When CuPF4 (R-3m) is calculated with DFT-LDA (remark: doubtful), the mh* (harmonic average over directions) is 2.184 mₑ.

We ran rVV10 on NaLi2CuHfSe4 (P-42m) (remark: doubtful) and found that its mh* (harmonic average over directions) is 1.712 mₑ.

When SiGe (R-3m) (+1.5% biaxial strain in the (0001) plane) is calculated with GGA-PBEsol (remark: doubtful: the gap is so narrow that the bands may be inverted), the mh* (harmonic average over directions) is 0.087 mₑ.

We ran rev-vdW-DF2 on Ge4SSe2Te (Pm) and found that its mh* (harmonic average over directions) is 0.312 mₑ.

When Sr2HfSnO6 (Fm-3m) is calculated with GGA-PBEsol (remark: doubtful), the mh* (harmonic average over directions) is 1.171 mₑ.

When an ultrathin sheet of lead selenide (biaxial in-plane strain ε = +2%) is calculated with LAK, the mh* (harmonic average over directions) is 0.167 mₑ.

We ran r²SCAN on BaPbTi2O6 (Pmm2) (remark: doubtful: it relaxed to a cell whose proportions differ from the given one's by over 8%) and found that its mh* (harmonic average over directions) is 1.208 mₑ.

When BaPbHf2O6 (P4/mmm) (under +6.75% shear between [110] and [001]) is calculated with GGA-PBEsol (remark: doubtful), the mh* (harmonic average over directions) is 1.481 mₑ.

When ScAgS2 (R3m) is calculated with mBJ, the mh* (harmonic average over directions) is 0.641 mₑ.

We ran GGA-PBEsol on ZrP2S6 (Fdd2) ((100) in-plane biaxial strain of +2.4%) and found that its mh* (harmonic average over directions) is 1.444 mₑ, its ΔE vs. the undeformed cell is 3.506 meV/atom and its half-trace of the in-plane stress tensor (compression negative) is 0.907 GPa.

When TiSnPt2S8 (C2/m) is calculated with GGA-PBE, the mh* (harmonic average over directions) is 0.861 mₑ.

When B6N5As (R32) (at 1.5 gigapascals) is calculated with rev-vdW-DF2, the mh* (harmonic average over directions) is 0.450 mₑ.

When Ag2InScF6 (Fm-3m) is calculated with vdW-DF-C09, the mh* (harmonic average over directions) is 0.836 mₑ.

We ran rev-vdW-DF2 on MoSeTe (P-6m2) ((0001) in-plane biaxial strain of +1.5%) (remark: doubtful: the gap is so narrow that the bands may be inverted) and found that its mh* (harmonic average over directions) is 0.856 mₑ.

We ran BLYP on ordered Sn0.5Si0.5O2 (I41md) and found that its mh* (harmonic average over directions) is 1.427 mₑ.

When ordered Ga0.5Al0.5Sb (Cm) (uniaxial strain ∥ [001]: +1.6%, transverse dimensions constant) is calculated with r2SCAN+rVV10, the mh* (harmonic average over directions) is 0.163 mₑ.

We ran GGA-PBEsol on ordered Ge0.75Si0.25O2 (C2/m) (uniaxial strain ∥ [100]: +2.25%, transverse dimensions constant) and found that its mh* (harmonic average over directions) is 1.355 mₑ, its ΔE vs. the undeformed cell is 4.140 meV/atom and its applied uniaxial stress (σ > 0 for tension) is 6.632 GPa.

When NaAgCl2 (R-3m) is calculated with LAK (remark: doubtful), the mh* (harmonic average over directions) is 1.832 mₑ.

When lead indium niobate (Amm2) ((100) in-plane biaxial strain of -2%) is calculated with mBJ, the mh* (harmonic average over directions) is 0.885 mₑ.

When KNaZn2F6 (Fm-3m) (uniaxial [001] strain of +1.5%) is calculated with LAK (remark: doubtful), the mh* (harmonic average over directions) is 1.156 mₑ.

When akimotoite (magnesium metasilicate) ((0001) in-plane biaxial strain of -2%) is calculated with GGA-PBE (remark: doubtful), the mh* (harmonic average over directions) is 2.826 mₑ.

We ran PW91 on Cu2InGaO4 (P2/m) and found that its mh* (harmonic average over directions) is 1.232 mₑ.

When an ultrathin sheet of germanium phosphide (biaxial in-plane strain ε = +1.2%) is calculated with GGA-PBEsol (remark: doubtful), the mh* (harmonic average over directions) is 1.160 mₑ.

When CuAu-ordered Ga0.5Al0.5As (P-4m2) is calculated with DFT-LDA, the mh* (harmonic average over directions) is 0.155 mₑ.